At the LAK on r2SCAN geometries level, an O atom (bonded to 1 In and 2 Ga; 2.58 Å from the defect) at an O vacancy holding two H (charge 0; as two H on metals; the missing O was bonded to 2 In, 1 Ga and 1 Zn; nearest metals In at 2.0 Å, Ga at 2.3 Å, In at 2.5 Å, Zn at 2.5 Å and Zn at 3.4 Å) in InGaZnO<sub>4</sub> (amorphous, low density, 4.75 g/cm³) (remark: such values missed their lab check; a learned potential made the glass) shows a quadrupole coupling C_Q of ¹⁷O of -5.50 MHz.